Computed values

crystal  system  functional  density of states within about 0.4 eV of the Fermi energy [states/eV per atom]
A15 SnV₃  Ti_Sn defect, doped with 12.5% titanium  vdW-DF3-opt2  1.300